Calculated properties

crystal; space group; method; E_mix (ref. HgS and HgSe, both F-43m) [meV per atom]
Hg2SeS; P-4m2; PBE; 4.969